Compound, Space group, Functional, Maximum atom-resolved spin moment [μ_B]
MnMgSe2, "P-4m2, no. 115", PBE, 4.075